Computed values

PBE+D3 run on In3GaTe2Se2, sheet, +2% uniaxial strain in its plane, at right angles to a shortest lattice vector finished: CBM effective mass = 0.18 mₑ